Simulation summary

Mg3MoO6 in R3, no. 146, (10-17) slab; r2SCAN+rVV10; surface energy: 1.31 J/m²
Ta3O8 in Pmma, no. 51, (001) slab; r2SCAN; surface energy: 0.69 J/m²
Sc2GeO5 in C2/c, no. 15, (20-1) slab; r2SCAN; surface energy: 1.12 J/m²
CaPtZn in Pnma, no. 62, (112) slab; r2SCAN; surface energy: 1.01 J/m²
LiGdTe2 in R-3m, no. 166, (10-17) slab; r2SCAN+rVV10; surface energy: 0.45 J/m²
Fe2Co3Al in Cmmm, no. 65, (100) slab; r2SCAN; surface energy: 2.60 J/m²
Y3GaO in Pnma, no. 62, (101) slab; r2SCAN+rVV10; surface energy: 1.26 J/m²
B1 CrN, (311) slab; r2SCAN; surface energy: 2.76 J/m²